{"formula": "V3AsN", "sg": "Cmcm", "xc": "r²SCAN", "real part of the relative permittivity at 633 nm": 2.4, "dielectric loss factor ε″ at 633 nm wavelength": 24}